Q: What does DFT-PBEsol give for Mg2Cd5Te7 (Imm2, orthorhombic)?
A: The harmonic average of the effective mass of holes over crystal directions is 0.261 m₀, the GH is 13.27 GPa, the VRH Young's modulus is 35.82 GPa, the Hill-averaged Poisson ratio is 0.349, the polycrystalline longitudinal elastic wave velocity vl is 3.303 km/s and the polycrystalline transverse sound velocity is 1.589 km/s.

Q: What does hybrid DFT (HSE06) give for NaAg2InCl6 (R3, rhombohedral)?
A: The wavenumber of the lowest-lying optical phonon at the Brillouin zone centre (negative if imaginary) is 32.88 1/cm.

Q: What does r²SCAN+D3(BJ) give for Ag2HgSnS2Te2 (Fmm2)?
A: The mean atomic volume is 28.6 Å3/atom.

Task: estimate the MACE-MPA-0 (machine-learned potential) result for Sr2Al3Sn (R-3m, rhombohedral).
Answer: wavenumber of the lowest-lying optical phonon at the Brillouin zone centre (negative if imaginary) 73.02 1/cm

As measured, LaSi2 (C_c) has a band gap of 0 eV (a metal, no gap).
Task: estimate the hybrid DFT (HSE06) result for LaSi2 (P6_3mc, hexagonal).
Answer: theoretical bandgap energy 0.00 eV

Task: estimate the DFT-PBEsol result for BaAl2O4 (P6322) (+3% uniaxial strain along [0001]) (remark: without LO-TO splitting).
Answer: highest phonon wavenumber at q = 0 (without LO–TO splitting) 894 1/cm

Q: What does DFT (r2SCAN) give for RuCuO3 (Pmmm)?
A: The average DOS within approximately ±0.2 eV of the Fermi level is 0.526 states/eV per atom.

Q: What does DFT (r2SCAN) give for ordered Cd0.25Zn0.75Se0.25Te0.75 (Amm2, orthorhombic)?
A: The electron band mass is 0.12 m₀.

Task: estimate the DFT (r2SCAN) result for ordered AlP0.2Sb0.8 (I-4, tetragonal) (+2.4% biaxial strain in the (001) plane).
Answer: mean atomic volume 28.1 Å3/atom

Q: What does DFT (r2SCAN) give for KLi2Sb (R-3m)?
A: The mean atomic volume is 27.9 Å3/atom.

Q: What does DFT (r2SCAN) give for PtPd3 (P-6m2, hexagonal)?
A: The mean atomic volume is 15.0 Å3/atom.

Q: What does hybrid DFT (HSE06) give for In2TiF6 (C2/m, monoclinic)?
A: The theoretical bandgap energy is 2.11 eV.